First-principles data

Crystal, Space group, Case, Theory, Remark, Result
beta-LiGaO2, -, under biaxial strain of +0.5% in the (010) plane, GGA-PBE, -, largest Li–ligand distance in the first coordination shell 2.017 angstrom; strain perpendicular to the (010) plane -0.399 %
Eu3FeO, Pm-3m, under biaxial strain of -3% in the (110) plane, GGA-PBE, -, theoretical band-gap energy 0.00 eV
NbP, I41md, +1.5% uniaxial strain along [001], optB88-vdW, -, lowest zone-center optical phonon frequency (negative if imaginary) 172.0 1/cm
BN, -, two-dimensional crystal, non-SCC DFTB+LJ (tight binding), without LO-TO splitting, highest optical phonon frequency at Γ 1431 1/cm
VSSe, -, "two-dimensional crystal, under an in-plane biaxial strain of -0.5%", PBE+U, -, largest atomic spin magnetic moment 1.302 μ_B; E(ε) − E(0) 0.522 meV atom⁻¹; average in-plane stress (tensile positive) -0.496 N/m
NaFe2F6, P42/mnm, -, PBE+U, -, average volume per atom 12.9 Å3/atom
CoMn3B2, Fmm2, -, MACE-MPA-0 (machine-learned potential), -, shear modulus (VRH average) 163.7 GPa; Hill-averaged Young's modulus 394.6 GPa
LiAu2Sb2, I4/mmm, -, r²SCAN, -, average volume per atom 25.0 Å3/atom